Within CCSD(T) at the basis limit, CF2 exchanging with F3Si-OSiF3 is found to have an activation energy of 1.573 eV and an energy of reaction of -0.252 eV.